{"formula": "Cd2STe", "sg": "P3m1", "case": "+0.75% biaxial strain in the (0001) plane", "xc": "PET-OMAD-S (machine-learned potential)", "remark": "without LO-TO splitting", "highest-frequency Γ mode without LO–TO splitting [1/cm]": 253}
{"formula": "Sc2PtLi", "sg": "Fm-3m, #225", "case": "in the unit cell of Sc2PtGa", "xc": "PET-OMAD-S (machine-learned potential)", "remark": "without LO-TO splitting", "highest-frequency Γ mode without LO–TO splitting [1/cm]": 381}
{"formula": "hexagonal FeSe", "sg": "P63/mmc", "xc": "GGA-PBEsol", "remark": "without LO-TO splitting", "highest-frequency Γ mode without LO–TO splitting [1/cm]": 222}
{"formula": "ordered InSe0.75S0.25", "sg": "P3m1, #156", "xc": "PET-MAD-S 1.6+D3(BJ) (machine-learned potential)", "remark": "without LO-TO splitting", "highest-frequency Γ mode without LO–TO splitting [1/cm]": 274}
{"formula": "Mn6IrPd", "sg": "P-6m2", "xc": "MACE-MPA-0 (machine-learned potential)", "remark": "without LO-TO splitting", "highest-frequency Γ mode without LO–TO splitting [1/cm]": 218}
{"formula": "ZrTaCN", "sg": "P4/mmm, #123", "xc": "r²SCAN", "remark": "without LO-TO splitting", "highest-frequency Γ mode without LO–TO splitting [1/cm]": 595}
{"formula": "SbAlSe2Te", "sg": "R3m, #160", "case": "in the unit cell of SbScSe2Te", "xc": "PET-OMAD-S+D3(BJ) (machine-learned potential)", "remark": "without LO-TO splitting", "highest-frequency Γ mode without LO–TO splitting [1/cm]": 299}
{"formula": "germanium monoselenide (GeSe)", "case": "nanosheet", "xc": "RPBE", "remark": "doubtful: it relaxed to a cell whose proportions differ from the given one's by over 8%; without LO-TO splitting", "highest-frequency Γ mode without LO–TO splitting [1/cm]": 233}
{"formula": "lanthanum lutetium oxide (LaLuO3)", "sg": "P-3m1, #164", "xc": "MACE-MPA-0 (machine-learned potential)", "remark": "without LO-TO splitting", "highest-frequency Γ mode without LO–TO splitting [1/cm]": 522}
{"formula": "ZrCd2", "sg": "I4/mmm, #139", "xc": "GGA-PBEsol", "remark": "without LO-TO splitting", "highest-frequency Γ mode without LO–TO splitting [1/cm]": 157}
{"formula": "MoSi2-type OsAl2", "case": "+1.6% (001) biaxial strain", "xc": "GGA-PBE", "remark": "without LO-TO splitting", "highest-frequency Γ mode without LO–TO splitting [1/cm]": 451}
{"formula": "NaMgAs", "sg": "P4/nmm, #129", "case": "-0.5% uniaxial strain parallel to [100]", "xc": "r²SCAN", "remark": "without LO-TO splitting", "highest-frequency Γ mode without LO–TO splitting [1/cm]": 317}
{"formula": "Y2MnFeO6", "sg": "P4/mmm, #123", "xc": "CHGNet 0.3.0 (machine-learned potential)", "remark": "without LO-TO splitting", "highest-frequency Γ mode without LO–TO splitting [1/cm]": 780}
{"formula": "Pb2MgH6", "sg": "I4/mmm", "xc": "PET-OMAD-S (machine-learned potential)", "remark": "without LO-TO splitting", "highest-frequency Γ mode without LO–TO splitting [1/cm]": 1188}
{"formula": "Au3Fe", "sg": "C2/m, #12", "xc": "EAM (force field)", "remark": "without LO-TO splitting", "highest-frequency Γ mode without LO–TO splitting [1/cm]": 185}
{"formula": "zincblende aluminium phosphide", "sg": "F-43m, #216", "xc": "GGA-PBE", "remark": "without LO-TO splitting", "highest-frequency Γ mode without LO–TO splitting [1/cm]": 427, "measured": "zone-centre TO phonon = 440 cm⁻¹ (zincblende)"}